| Compound | Space group | Case | Method | Remark | Result |
|---|---|---|---|---|---|
| Y4FeRuCo2 intermetallic | Pm | (010) plane strained biaxially by +0.75% | PBEsol+DMFT | - | largest persistent d-electron local moment in the paramagnet 0.978 μB; largest instantaneous d-shell magnetic moment 2.002 μB; quasiparticle mass enhancement 1/Z 1.711 |
| PdCo6 intermetallic | C2/m | - | PBEsol+DMFT | - | largest persistent d-electron local moment in the paramagnet 0.890 μB; largest instantaneous d-shell magnetic moment 1.653 μB; quasiparticle mass enhancement 1/Z 2.380 |
| CsCl-type MnPd | - | (001) plane strained biaxially by +1.2% | PBEsol+DMFT | not the ground state | largest persistent d-electron local moment in the paramagnet 3.928 μB; largest instantaneous d-shell magnetic moment 4.011 μB |
| Mn2Pt3Ni2 intermetallic | R3m | - | PBEsol+DMFT | - | largest persistent d-electron local moment in the paramagnet 3.635 μB; largest instantaneous d-shell magnetic moment 3.781 μB |